DFT results

- amorphous SiO2 with 4.1 OH per nm², reaction O-H* + Hf(NO3)4 → O-Hf(NO3)3* + HNO3 at a full inhibitor layer of bis(dimethylamino)dimethylsilane (bound by SiMe2(NMe2)2 + H* → SiC4H12N* + C2H7N; 2.1 per nm²), 1.45 nm² cell, gas at 10 Pa: transition-state theory on HSE06-D3(BJ)//r2SCAN+rVV10 (remark: not checked against measurements; from a constrained structure, not a true saddle; one patch of a glass that a learned potential made; the slab has a lower form; with estimated vibrations) activation energy for reaction out of the adsorbed state from the Arrhenius equation at 250 °C 1.00 eV, log10 of the rate constant from the adsorbed state in s⁻¹ at 250 °C 1.9, log10 of the probability of reaction per gas-surface collision at 250 °C -11.9